Simulation summary

## Co2 Fe1 In1 N1 (P4/mmm), P-on-N substitution, on 1 of 6 sublattice sites
PET-OMat-S (machine-learned potential) results
energy of substitution: 0.49 eV

## Ca1 N4 Si2 Zn1 (I$\bar{4}$), neutral Si vacancy defect (site 1 of 2), 40-site supercell, all Δμ = 0 relative to the elemental phases
DFT-HSE06 results
remark: doubtful: it includes the strain energy of another functional's geometry
formation energy E$_f$: 9.90 eV

## V8Mo3 (C2/m), (001) surface, 11.3 Å film
DFT-r2SCAN results
mean NN distance: 2.473 Å
film thickness (nucleus to nucleus): 10.23 Å
closest atom–atom distance: 2.324 Å

## PtTe5 (P2/m), (100) surface, 20.4 Å film
DFT-r2SCAN results
N(E) within ~0.2 eV of E$_F$: 0.421 states/eV per atom

## C4 Hf3 O2 S2 Zr5 (Pm)
DFT-PBEsol results
calculated bandgap energy: 0.00 eV

## Mo1 Nb1 S2 Se2 (P$\bar{1}$), neutral Nb vacancy defect, 24-site supercell, all Δμ = 0 relative to the elemental phases
PET-OMat-S (machine-learned potential) results
remark: doubtful: it includes the strain energy of another functional's geometry
formation energy E$_f$: 5.53 eV

## beta-molybdenum digermanide (I4/mmm)
SevenNet-l3i5 (machine-learned potential) results
E$_{form}$: -0.17 eV/atom

## Ag1 Au8 Pd2, slab model of the (110) surface, roughly 8 angstroms thick, using the ordered phase's crystallographic axes, outermost gold atoms replaced by mercury
DFT-HSE06 results
calculated bandgap energy: 0.00 eV